BEEF-vdW on rescaled rev-vdW-DF2 geometries run on subsurface interstitial O under the Si-terminated MnP-type RhSi(011) surface, axes b < a < c, the most weakly bound atom of an adsorbed layer of 5.1 O atoms/nm² (4 per cell), with the others left on the surface, most stable site up to 2.15 Å deep (remark: the same calculation in rev-vdW-DF2 missed its lab check on pure metals; reference state: metastable, as a structure with a displaced host atom lies lower) finished: energy relative to the O adatom = 1.24 eV
RPBE on rescaled rev-vdW-DF2 geometries run on interstitial O atom beneath the ScSi(010) surface with Sc termination, axes c < a < b, the most weakly bound atom of an adsorbed layer of 10.3 O atoms/nm² (6 per cell), with the others left on the surface, most stable site 2.15 to 4.3 Å deep (remark: the same calculation in rev-vdW-DF2 missed its lab check on pure metals; a whole plane shifted sideways, so it may depend on the slab's size; reference state: metastable, as a structure with a displaced host atom lies lower) finished: energy relative to the O adatom = 0.77 eV
BEEF-vdW on rescaled rev-vdW-DF2 geometries run on interstitial oxygen impurity just beneath the (0001) face of ruthenium, adsorbate density 15.7 O nm⁻² (9/cell), lowest-energy position of the weakest-bound atom for depths from 2.15 to 4.3 Å, remaining adsorbates on the surface (remark: the same calculation in rev-vdW-DF2 missed its lab check on pure metals) finished: energy relative to the O adatom = 2.72 eV
RPBE on rescaled rev-vdW-DF2 geometries run on subsurface interstitial O under the Cu(111) surface, the most weakly bound atom of an adsorbed layer of 9.9 O atoms/nm² (5 per cell), with the others left on the surface, most stable site 2.15 to 4.3 Å deep (remark: the same calculation in rev-vdW-DF2 missed its lab check on pure metals; the layer reconstructs the surface, and other reconstructions may be lower; a whole plane shifted sideways, so it may depend on the slab's size; metastable, as a structure with a displaced host atom lies lower; reference state: metastable, as a structure with a displaced host atom lies over 1 eV lower) finished: energy relative to the O adatom = -0.44 eV
r²SCAN+rVV10 on rescaled rev-vdW-DF2 geometries run on interstitial oxygen impurity just beneath the (100) face of rhodium, adsorbate density 5.2 O nm⁻² (3/cell), lowest-energy position of the weakest-bound atom for depths from 2.15 to 4.3 Å, remaining adsorbates on the surface (remark: the same calculation in rev-vdW-DF2 missed its lab check on pure metals; metastable, as a structure with another adatom moved lies lower) finished: energy relative to the O adatom = 3.28 eV
RPBE on rescaled rev-vdW-DF2 geometries run on subsurface interstitial O under the Pd(111) surface, the most weakly bound atom of an adsorbed layer of 15.1 O atoms/nm² (9 per cell), with the others left on the surface, most stable site up to 2.15 Å deep (remark: the same calculation in rev-vdW-DF2 missed its lab check on pure metals; a host atom moved far off its site; metastable, as a structure with a displaced host atom lies over 1 eV lower; reference state: metastable, as a structure with a displaced host atom lies over 1 eV lower) finished: energy relative to the O adatom = -0.89 eV
BEEF-vdW on rescaled rev-vdW-DF2 geometries run on interstitial oxygen impurity just beneath the (110) face of tungsten, O coverage 5.3 atoms/nm² (3 per cell), most weakly bound atom at its most stable subsurface site within 2.15 Å of the surface, the rest staying adsorbed (remark: the same calculation in rev-vdW-DF2 missed its lab check on pure metals; metastable, as a structure with another adatom moved lies lower) finished: energy relative to the O adatom = 4.23 eV